Computed values

We ran r²SCAN on LaNi2B2C in #139 (using the UNi2B2C cell parameters) and found that its theoretical energy gap is 0.00 eV.
When Li5AsO5 in C2/m is calculated with MACE-MPA-0 (machine-learned potential), the modulus of rigidity (Hill average) is 73.61 GPa, the polycrystalline Young's modulus (Hill) is 175.4 GPa, the polycrystalline Poisson's ratio ν (Hill average) is 0.191, the speed of sound (longitudinal, polycrystalline) is 7.888 km s⁻¹, the polycrystalline transverse sound velocity is 4.874 km s⁻¹ and the elastic-constant Debye temperature TD is 762.8 K.
We ran rigid-ion Morse (force field) on Ba2TiSnO6 in P4/mmm (+0.75% uniaxial strain along [001]) and found that its mean atomic volume is 13.5 Å3/atom.
We ran rVV10 on C5H8NO3PS in #14 (under 3 GPa pressure) and found that its theoretical lowest direct band-gap energy E_dir is 2.407 eV.